compound & case & functional & remark & apparent barrier (transition state vs. separated reactants) [eV] & E_TS − E_IS, with the adsorbed state as initial state (IS) [eV] & ΔE_TS, inhibited minus uninhibited surface, each at its best site [eV] & ΔE, separated reactants → adsorbed products [eV] & overall reaction energy, separated reactants to separated products [eV] \\
\hline
amorphous SiO2 film surface with an areal OH density of 4.1/nm² & reaction O-H* + HfCp2Cl2 → O-Hf(C5H5)Cl2* + CpH (HfCp2Cl2 = dichlorobis(cyclopentadienyl)hafnium) at a full inhibitor layer of bis(dimethylamino)dimethylsilane (bound by SiMe2(NMe2)2 + H* → SiC4H12N* + C2H7N; 2.1 per nm²), less one molecule per cell,, A = 1.45 nm² per cell & HSE06-D3(BJ)//r2SCAN+rVV10 & not checked against measurements; one patch of a glass that a learned potential made; the reference layer relaxed to a lower form; the slab has a lower form & 0.63 & 1.62 & 0.51 & -1.02 & -0.53 \\